Calculated properties

Fm-3m Co2FeAl(110) on Fd-3m LaRu2(110) was studied in r²SCAN+rVV10, where its ideal work of separation equals 3.79 J/m^2, its minimum distance across the interface d_min equals 2.39 Å and its work function of the film minus that of the substrate equals 1.15 eV.

Im-3m V(110) on C2/m Al2O3(100) was studied in r²SCAN+rVV10 (remark: this method failed a lab check: work of separation), where its ideal work of separation equals 1.02 J/m^2.

CuPd(110)/thortveitite-type scandium disilicate (111) was studied in r²SCAN+rVV10 (remark: this method failed a lab check: a work of adhesion's change between two substrates), where its ideal work of separation equals 0.850 J/m^2, its work of adhesion (lesser of the work of separation and twice the metal surface energy) equals 0.852 J/m^2 and its contact angle θ equals 124 °.

Within r²SCAN+rVV10, NbIr(101)/titanium nitride (100) is found to have an ideal work of separation of 3.12 J/m^2, a minimum distance across the interface d_min of 2.17 Å and a work function of the film minus that of the substrate of 1.48 eV.

Within r²SCAN+rVV10, P4/mmm TiAl(101) on P6/mmm LaGa2(0001) is found to have an ideal work of separation of 2.71 J/m^2, a minimum distance across the interface d_min of 2.52 Å and a work function of the film minus that of the substrate of 0.108 eV.

lead chloride (001)/ditellurium pentoxide (100) was studied in r²SCAN+rVV10, where its ideal work of separation equals 0.645 J/m^2, its minimum distance across the interface d_min equals 2.27 Å and its dipole potential step across the interface equals -2.08 eV.

silicon(100)/BeO2H2(011) was studied in r²SCAN+rVV10, where its ideal work of separation equals 0.958 J/m^2, its minimum distance across the interface d_min equals 1.74 Å and its dipole potential step across the interface equals 1.63 eV.

Pm-3m LaPd3(110) on Fm-3m YSe(100), fit 2 was studied in r²SCAN+rVV10, where its ideal work of separation equals 2.08 J/m^2, its minimum distance across the interface d_min equals 2.55 Å and its work function of the film minus that of the substrate equals 1.41 eV.

silver(100)/bismuth oxychloride (001) was studied in r²SCAN+rVV10 (remark: this method failed a lab check: work of separation), where its ideal work of separation equals 0.451 J/m^2.

Within r²SCAN+rVV10, bismuth niobate (010)/magnesium niobate (100) is found to have an ideal work of separation of 2.08 J/m^2, a minimum distance across the interface d_min of 2.03 Å and a dipole potential step across the interface of 0.147 eV.

HfRu(111)/calcium(111) was studied in r²SCAN+rVV10, where its ideal work of separation equals 2.68 J/m^2, its minimum distance across the interface d_min equals 2.71 Å and its work function of the film minus that of the substrate equals 1.05 eV.

Within r²SCAN+rVV10, selenium(10-10)/disilicon dinitride oxide (010) is found to have an ideal work of separation of 0.673 J/m^2, a minimum distance across the interface d_min of 2.53 Å and a dipole potential step across the interface of -1.25 eV.

rubidium chloride (110)/copper gallium diselenide (110) was studied in r²SCAN+rVV10, where its ideal work of separation equals 0.312 J/m^2, its minimum distance across the interface d_min equals 2.27 Å and its dipole potential step across the interface equals -1.46 eV.

tantalum(111)/aluminum fluoride (0001), lattice match 4 was studied in r²SCAN+rVV10 (remark: this method failed a lab check: work of separation), where its ideal work of separation equals 1.78 J/m^2.

lanthanum monoselenide (100)/aluminum fluoride (01-12) was studied in r²SCAN+rVV10 (remark: this method failed a lab check: work of separation), where its ideal work of separation equals 0.631 J/m^2.

Im-3m Li(110) on I-4 Zr3Te(110) was studied in r²SCAN+rVV10, where its ideal work of separation equals 1.80 J/m^2, its minimum distance across the interface d_min equals 2.92 Å and its work function of the film minus that of the substrate equals -0.314 eV.

Within r²SCAN+rVV10, Ta2Se(001)/RbHoS2(0001) (remark: this method failed a lab check: work of separation) is found to have an ideal work of separation of 0.281 J/m^2.

tin(100)/antimony(0001), lattice match 2 was studied in r²SCAN+rVV10, where its ideal work of separation equals 0.536 J/m^2, its minimum distance across the interface d_min equals 3.09 Å and its work function of the film minus that of the substrate equals -0.101 eV.

Cm ScAl3N4(010) [wurtzite (11-20)] on Cm AlGa3N4(010) [wurtzite (11-20)] was studied in r²SCAN+rVV10, where its ideal work of separation equals 4.49 J/m^2, its minimum distance across the interface d_min equals 1.86 Å and its dipole potential step across the interface equals -1.20 eV.

Within r²SCAN+rVV10, Sb2Te(0001)/AlGaN2(100) [wurtzite (11-20)] (remark: this method failed a lab check: work of separation) is found to have an ideal work of separation of 0.577 J/m^2.

Within r²SCAN+rVV10, aluminum nitride (0001)A/silicon carbide (111)B [F-43m] is found to have an ideal work of separation of 7.23 J/m^2, a minimum distance across the interface d_min of 1.89 Å and a dipole potential step across the interface of -0.552 eV.

Within r²SCAN+rVV10, vanadium(100)/terbium arsenide (100) is found to have an ideal work of separation of 2.63 J/m^2, a minimum distance across the interface d_min of 2.72 Å and a work function of the film minus that of the substrate of 0.0378 eV.

magnesium iodide (0001)/copper antimony disulfide (001) was studied in r²SCAN+rVV10, where its ideal work of separation equals 0.241 J/m^2, its minimum distance across the interface d_min equals 3.83 Å and its dipole potential step across the interface equals -0.201 eV.

Within r²SCAN+rVV10, trigonal germanium dioxide (10-10)/tantalum(V) nitride (110) is found to have an ideal work of separation of 2.18 J/m^2, a minimum distance across the interface d_min of 1.82 Å and a dipole potential step across the interface of 0.820 eV.